the free ion's multiplets gives RbPrSe2 (R-3m, rhombohedral) an effective paramagnetic moment μ_eff of the isolated f-electron ion at 300 K of 3.6 Bohr magnetons.

the free ion's multiplets gives europium(III) fluoride (P63/mmc, hexagonal) an effective paramagnetic moment μ_eff of the isolated f-electron ion at 300 K of 3.1 Bohr magnetons.